Calculated properties

crystal	system	method	remark	result
interstitial O near the interface of orthorhombic Hf0.5Zr0.5O2(100) on amorphous SiO2	1.2 Å into the amorphous SiO2 from interface 1, bonded to 1 O + 1 Si at charge +2, bonded to 1 Hf + 1 Si at charge -2	TASK	one site in one model; includes a wider rearrangement of the stack; the defect moves or rebonds away from this site; its depth differs with its charge; the same calculation in HSE06 missed its lab check	position of the +1/0 level above the valence-band top of orthorhombic Hf<sub>0.5</sub>Zr<sub>0.5</sub>O<sub>2</sub> 1.60 eV
Cl-decorated V_O near the interface between the (100) face of orthorhombic Hf<sub>0.5</sub>Zr<sub>0.5</sub>O<sub>2</sub> and amorphous Al<sub>2</sub>O<sub>3</sub>	0.0 Å into the amorphous Al2O3 from interface 1	DFT-HSE06	one site in one model; a metastable level; this method missed its lab check	position of the +1/0 level above the valence-band top of orthorhombic Hf<sub>0.5</sub>Zr<sub>0.5</sub>O<sub>2</sub> 5.22 eV; position of the 0/-1 level above the valence-band top of orthorhombic Hf<sub>0.5</sub>Zr<sub>0.5</sub>O<sub>2</sub> 5.11 eV